Computed values

gaseous WH2Cl⁻, quintet, anion of: chlorodihydridotungsten by B2GP-PLYP-D3(BJ)//ωB97X-D3(BJ) => electronic energy of the triplet state with respect to the quintet state 0.51 eV
amorphous mixed oxide of indium, gallium and zinc in the atomic proportions 10:1:1, In atom (bonded to 5 O; 3.65 Å from the defect) at an O vacancy (charge 0; the missing O was bonded to 3 In; nearest metals In at 1.8 Å, In at 2.3 Å, In at 2.3 Å, In at 3.1 Å and In at 3.6 Å) by HSE06 on r2SCAN geometries (remark: such values missed their lab check, which had only other elements; a learned potential made the glass; it may ionize in a larger cell) => ¹¹⁵In NMR quadrupolar coupling parameter C_Q -135 MHz
a-InGaZnO4 model prepared by cooling at 270 K/ps, O atom (of a hydroxyl; neighbours Ga at 1.95 Å (which has 4 O), In at 2.29 Å (6 O); H at 0.974 Å; 0.97 Å from the defect) at interstitial H (charge -1; as a hydroxyl; nearest metals Ga at 2.4 Å, In at 2.5 Å, Zn at 2.6 Å, In at 2.7 Å and Zn at 2.7 Å) by r²SCAN (remark: such values missed their lab check; a learned potential made the glass; it may ionize in a larger cell; metals trap two of the electrons, and in HSE06 such forms are almost never as stable as charge +1; includes a lasting rearrangement of the glass) => ¹⁷O quadrupole coupling constant (C_Q) -5.88 MHz, electric field gradient asymmetry parameter 0.58
gaseous BH3(OMe2), name: (dimethyl ether)trihydridoboron by binary-encounter-Bethe (BEB) theory on Hartree-Fock orbitals with an ωB97M-V threshold (remark: not checked against measurements) => total ionisation cross section σ_ion for 12 eV electrons 0.269 Å², total ionisation cross section σ_ion for 15 eV electrons 1.12 Å², total ionisation cross section σ_ion for 20 eV electrons 3.15 Å², total ionisation cross section σ_ion for 30 eV electrons 6.53 Å², total ionisation cross section σ_ion for 50 eV electrons 9.41 Å², total ionisation cross section σ_ion for 70 eV electrons 10.1 Å²
second transition state in the aqueous cleavage of the Si-C bond of Si(OSiH3)(OH)2-CH3 (a cluster model of a low-k organosilicate) by water, 3 further explicit waters, in pure water, associative path; at this point: 2 H transfers by B3LYP-D4/C-PCM => internuclear distance of the scissile Si–C bond to the leaving group 1.881 angstrom, imag. freq. (abs. value) 528 cm^-1
gaseous CFCl2, name: dichlorofluoromethyl radical by r2SCAN-D4//ωB97X-D3(BJ) (remark: not checked against measurements) => IE_v 9.19 eV, vertical EA 0.43 eV, vertical photodetachment energy of the anion 3.11 eV
zinc-blende InP [F-43m], Li migration by the interstitial mechanism, path: the lowest for long-range travel, charge +1 by PBEsol => diffusion barrier 0.57 eV
cyclo[C(CH2CH3)CH2CH2CH2CH] adsorbed on Ru(10-15) by detailed balance with unit sticking on r2SCAN+rVV10//rev-vdW-DF2 (remark: the same calculation in rev-vdW-DF2 missed its lab check on binding energies) => log10 of the rate constant for desorption in s⁻¹ at 200 °C -9.3, log10 of the rate constant for desorption in s⁻¹ at 300 °C -4.5, log10 of the rate constant for desorption in s⁻¹ at 400 °C -1.1
amorphous mixed oxide of indium, gallium and zinc in the atomic proportions 1:1:4, O atom (bonded to 3 In and 1 Zn; 2.84 Å from the defect) at an O vacancy (charge +2; the missing O was bonded to 1 In, 1 Ga and 2 Zn; nearest metals Zn at 1.7 Å, Zn at 2.1 Å, Ga at 2.3 Å, In at 2.7 Å and Zn at 3.1 Å) by LAK on r2SCAN geometries (remark: such values missed their lab check; a learned potential made the glass) => ¹⁷O quadrupole coupling constant (C_Q) 2.06 MHz
zinc-blende SiGe [F-43m], fluorine interstitial defect (F_i), atomically ordered alloy, minimum-energy site along the migration pathway by HSE06 (remark: not checked against measurements) => relaxation volume for q = -1, E_F at the VBM 6.1 Å3, relaxation volume ΔV_rel of the -1 charge state, Fermi energy at the conduction band edge 8.9 Å3
a free-standing (100) film of 2 cation layers cut from monoclinic (P21/c) ZrO2, bare by one-shot HSE06 on r2SCAN+rVV10 orbitals and geometries (remark: not checked against measurements) => surface energy γ (mean of both faces) 1.49 J/m2, E − E(bulk monoclinic P21/c) 1288.0 meV per cation
ZrO2 in the antipolar Pbca structure, dual-substituted on the cation sublattice with 12.5% La and 12.5% Ta, unstressed, disorder represented by a single Zr24La4Ta4O64 quasirandom cell by r²SCAN (remark: not checked against measurements; the polar phase is strongly distorted) => energy above the polar orthorhombic phase (Pca2_1) 15.2 meV per formula unit
SiCl2/Ir(111), clean surface, molecular adsorbate, areal density 0.98 nm⁻² by rev-vdW-DF2 (remark: the same calculation in r2SCAN+rVV10 missed its lab check; at best metastable, as a reacted form is lower in r2SCAN+rVV10) => adsorption energy, defined as E(adsorbate/surface) − E(surface) − E(free adsorbate) -3.40 eV
reaction BC* → B* + C* on Al/Ir-terminated IrAl(110) by RPBE//rev-vdW-DF2 => barrier height from the adsorbed reactant to the transition state 1.42 eV
aqueous oxidation of the Si-C bond of SiF3-CH3 (a cluster model of a low-k organosilicate) by HO2⁻, microsolvated by 3 additional H2O, c(etchant) = 1 mol/L, oxidation in multiple steps by ωB97M-V/SMD//B3LYP-D4 (remark: this method missed its lab check; probably too high, as this functional overestimates saddles with a long O-O bond) => Gibbs energy of the second transition state relative to the separated reactants (Si-O forms, C-O forms, Si-C breaks, O-O breaks and H transfer, 25 °C) 93.5 kJ/mol
surface dissociation step AlHI* + * → AlH* + I* on Al/Ni-terminated NiAl(110) by harmonic transition-state theory on rev-vdW-DF2 (remark: this method missed its lab check on barriers) => log10 of the forward rate constant in s⁻¹ at 200 °C 10.4, log10 of the forward rate constant in s⁻¹ at 300 °C 10.7, log10 of the forward rate constant in s⁻¹ at 400 °C 11.0, log10(k_rev/s⁻¹) at 300 °C, per site at unit coverages 10.6
Ni(acac) adsorbed on Ni(111), acac: acetylacetonate by optB88-vdW//rev-vdW-DF2 (remark: the same calculation in rev-vdW-DF2 missed its lab check) => ΔE_form (ref. Ni(s), CH4(g), H2O(g), H2(g)) 4.74 eV
O-deficient site (V_O) with 2 F added, close to the a-Al2O3/a-In3GaZn2O8 interface, 0.6 Å into the a-In3GaZn2O8 from interface 2 by r²SCAN (remark: one site in one model; shallow levels aren't counted) => stable charge state q for any E_F in the a-In3GaZn2O8 gap 0.00 e
the transition state of the gas-phase oxidative addition Rh(hfac)(CO) + NH3 → RhH(hfac)(NH2)(CO), singlet path; hfac: hexafluoroacetylacetonate by ωB97X-D3(BJ) => unsigned imaginary frequency ν_i 891 cm^-1, Hirshfeld charge of the first reactant fragment 0.08 e
gas-phase dissociative ionization e⁻ + GaH2(OtBu) → GaH2 + OtBu⁺ (rearranged) + 2 e⁻ by CCSD(T)//ωB97X-D3(BJ) (remark: not checked against measurements) => thermochemical threshold at 0 K 10.15 eV
α-Al2O3 [R-3c], molybdenum incorporated on the aluminum sublattice (Mo_Al), 1×10^20 uncharged defects per cm³, each with 3 unpaired electrons by r2SCAN + T-matrix and Boltzmann transport (remark: this method missed its lab check; leaves out scattering by the defect's spin or reorientation) => phonon thermal conductivity normal to the c-axis at 300 K 30.3 W/(m·K), c-axis lattice thermal conductivity κ_L at 300 K 30.9 W/(m·K)
the transition state of the gas-phase reaction Si(CH3)3(NHSi(CH3)3) + cyclo[NHSiH2NHSiH2] → Si(CH3)3(NHSiH2NHSiH2NHSi(CH3)3), singlet path; second reactant: a molecular model of a silazane ring of two Si; surface modeled: silicon nitride by ωB97X-D3(BJ) => unsigned imaginary frequency ν_i 110 cm^-1, Hirshfeld charge of the first reactant fragment 0.10 e
wurtzite AlN with Mg on 8.33% of the cation sites and Ti on 8.33% of the cation sites, (0001) film at +3% biaxial strain, one quasi-random Al40Mg4Ti4N48 cell, single domain by r2SCAN+rVV10 (remark: not checked against measurements) => elastic stiffness C11 322 GPa, elastic stiffness C12 107 GPa, elastic stiffness C13 114 GPa, elastic stiffness C33 218 GPa, elastic stiffness C44 125 GPa
gas-phase reaction YMe3 + NH3 → YMe2(NH2) + CH4 by ωB97M(2)//PBE0-D3(BJ) (remark: not checked against measurements) => molar enthalpy of reaction, Δ_rH_m, at 298 K -128.8 kJ mol⁻¹